Computed values

- BiPbRh (100) surface [Fmmm, orthorhombic]: RPBE RPBE E_ad(CO) -0.85 eV
- CuO (cupric oxide) [P21/c, monoclinic]: r2SCAN+U+rVV10 calculated density 6.47 g cm⁻³, energy above the lowest-energy combination of other phases 19 meV per atom [lab value: CuO (C2/c): density = 6.48 g/cm³]
- KLiMg11O10F4 [P-3m1], (0001) surface: DFT (r2SCAN) IP 1.85 eV
- Cu2InGaO4 [P-3m1], (10-10) surface: DFT (r2SCAN) IP 5.00 eV